Task: estimate the r²SCAN result for La4CrOSe6 [Pmn21].
Answer: average net Bader charge per La atom 1.90 e, average net Bader charge per Cr atom 1.08 e, average net Bader charge per O atom -1.38 e and average net Bader charge per Se atom -1.22 e

Q: What does r²SCAN give for monoclinic Sr(NO2)2·H2O [P2_1, monoclinic]?
A: The average net Bader charge per Sr atom is 1.70 e, the average net Bader charge per N atom is 0.49 e, the average net Bader charge per H atom is 0.62 e and the average net Bader charge per O atom is -0.79 e.

Task: estimate the r²SCAN+rVV10 result for patronite VS4.
Answer: average net Bader charge per V atom 1.50 e and average net Bader charge per S atom -0.37 e

Task: estimate the r²SCAN result for orthorhombic Ca3Y3Sn4 [Amm2, orthorhombic].
Answer: average net Bader charge per Ca atom 1.29 e, average net Bader charge per Y atom 1.24 e and average net Bader charge per Sn atom -1.90 e